First-principles data

HSE06 predicts that a defect pair of Al replacing Si and a H interstitial in 4H-SiC (space group P63mc, hexagonal) (4H polytype, charge -1, spin 1/2, on the quasi-cubic site of Si, about Cs symmetry, nucleus: C with 3 Si at 1.85 to 1.87 Å, 1 Al at 1.99 Å and 1 H at 2.06 Å, 2.06 Å from the atom with the most spin, mean of 2 alike) (remark: this charge is never the stable one) has a smallest-magnitude principal component of the carbon-13 HFC tensor of 30.7 MHz, a middle principal component of the carbon-13 HFC tensor (ordered by magnitude) of 30.8 MHz, a ¹³C hyperfine tensor eigenvalue with the largest absolute value of 46.6 MHz and a core contribution to A_iso(¹³C) of -4.43 MHz.
HSE06 gives interstitial C next to interstitial H in C (space group Fd-3m) (charge 0, spin 1/2, about Cs symmetry, nucleus: C with 4 C at 1.42 to 1.61 Å, 1.42 Å from the atom with the most spin) a smallest-magnitude principal component of the carbon-13 HFC tensor of -23.7 MHz, a middle principal component of the carbon-13 HFC tensor (ordered by magnitude) of -26.0 MHz, a ¹³C hyperfine tensor eigenvalue with the largest absolute value of -29.2 MHz and a core contribution to A_iso(¹³C) of 3.45 MHz.